DFT results

Formula	Space group	Case	Functional	Remark	Result	measured
Ga2AlPAs2	Imm2	-	r²SCAN	-	CBM effective mass 0.12 m0	-
AgCuAl2O4	P-6m2	-	r²SCAN	without LO-TO splitting	highest Γ-point phonon frequency 836 1/cm	-
SnAuPd4	C2	-	MS-B86bl	-	V/N 16 Å^3/atom	-
Mo4TiNb	Cmm2	-	PBEsol	-	V/N 16 Å^3/atom	-
Tl2Rb3KI6	C2	-	LDA	-	ΔHf -1.5 eV per atom	-
RhPt5	C2/m	-	BEEF-vdW	-	theoretical band-gap energy 0.0 eV	-
Ga2Pd	Fm-3m	-	r2SCAN+SOC	-	density of states N(E) averaged over approximately EF ± 0.2 eV 0.350 states/eV per atom; mean Fermi velocity ⟨vF⟩ 11.58 10⁵ m/s	-
SrMgPdGe2	F222	-	PET-OMat-S (machine-learned potential)	-	V/N 21 Å^3/atom	-
InFe2Sc	Fm-3m	-	PBEsol+SOC	-	total magnetic moment per atom 0.8 Bohr magnetons per atom	-
Mo2WTa2C5	P3m1	-	rSCAN	-	density of states N(E) averaged over approximately EF ± 0.2 eV 0.412 states/eV per atom	-
AuK5Cl4	C2/m	-	r2SCAN+SOC	doubtful: it includes the strain energy of another functional's geometry	ΔHf -1.8 eV per atom	-
ordered IrAl0.5Ga0.5	Fm-3m	cell parameters taken from Ir2ZnGa	PBEsol	-	ρ(300 K) 8 μΩ cm	-
BaSnF6 (barium hexafluorostannate)	Fm-3m	-	DD-r2SCANH+SOC	doubtful: the k-points may have missed a band edge, or a crossing of bands	theoretical band-gap energy 12.7 eV	-
CdCu2SiSe4	I-42m	-	PBEsol	-	ΔHf -0.4 eV per atom	-
TiSi2C3	P6_3mc	+1% uniaxial deformation along [0001]	r²SCAN	-	strain energy per atom 1.397 meV/atom; axial stress under uniaxial loading (tensile positive) 4.079 GPa	-
NiPt2Zr	P4/mmm	-	PET-OMat-S (machine-learned potential)	-	V/N 15 Å^3/atom	-
CuSiO3	Pmma	+3% uniaxial strain along [010], other dimensions held	LC-ωPBE	not the ground state	largest single-site spin moment (m_max) 0.772 Bohr magnetons	-
ReB2-type ruthenium diboride	P6_3/mmc	+1% uniaxial deformation along [0001]	PET-OMAD-S (machine-learned potential)	-	lowest ω_opt(Γ) (< 0 if imaginary) 181.7 1/cm	-
ScLuSi2O7	C2	-	rSCAN	-	theoretical band-gap energy 5.2 eV	-
Nb2TiCN2	P3m1	-	AM05	-	V/N 11 Å^3/atom	-
Mo3N	P-6m2	-	r²SCAN	-	ΔHf -0.1 eV per atom	-
Y4GaInP6	Cm	-	r²SCAN	doubtful	ΔHf -1.1 eV per atom	-
AlCuPt2	I4/mmm	-	r²SCAN	-	density of states N(E) averaged over approximately EF ± 0.2 eV 0.226 states/eV per atom; mean Fermi velocity ⟨vF⟩ 10.12 10⁵ m/s	-
D022 vanadium trialuminide	I4/mmm	-	PBEsol	without LO-TO splitting	highest Γ-point phonon frequency 392 1/cm	-
BiLaBa2O6	C2/m	under uniaxial strain of -4.5% in the [010] direction, other dimensions fixed	r²SCAN	-	strain energy per atom 21.09 meV/atom; axial stress under uniaxial loading (tensile positive) -9.145 GPa	-
In2Al4P3Sb3	P3m1	-3% biaxial strain in the (11-20) plane	r²SCAN	-	length of lattice vector a 4.139 angstrom; cell parameter along the c axis 20.11 angstrom; ρ_calc 4.319 g/cm^3; mean nearest-neighbour (NN) spacing 2.460 angstrom; shortest center-to-vertex distance in the Al coordination polyhedron 2.326 angstrom; maximum distance from Al to its first-shell neighbors 2.613 angstrom	-
InGaS3	Cmc21	-3% uniaxial strain along [100]	MACE-MPA-0+D3(BJ) (machine-learned potential)	-	lowest ω_opt(Γ) (< 0 if imaginary) 44.93 1/cm	-
chalcopyrite silver indium ditelluride	-	under uniaxial strain of +2.25% in the [110] direction, other dimensions fixed	PBEsol	doubtful: the gap is so narrow that the bands may be crossed or inverted	theoretical lowest direct bandgap 0.088 eV	unstrained AgInTe2 (I-42d): smallest direct gap = 1.12 eV (300 K, absorption)
PbSrO2	Pmc2_1	-	r²SCAN	doubtful: it includes the strain energy of another functional's geometry	ΔE_mix vs. Pbcm PbO and Pbcm SrO 24.03 meV/atom	-
InGa4PAs4	R3m	-	DD-r2SCANH	-	theoretical band-gap energy 0.9 eV	-
Ge2S3	R-3	+2% uniaxial deformation along [0001]	rVV10	-	V/N 22 Å^3/atom	-
ScInNa2SeS3	Pm	-	PBE0	-	theoretical band-gap energy 2.7 eV	-